compound	symmetry	case	method	remark	surface energy [J/m²]
rutile CrO2(001) slab	P4_2/mnm	slab thickness = 7.2 Å	DFT-PBE	doubtful: it includes the strain energy of another functional's geometry	1.5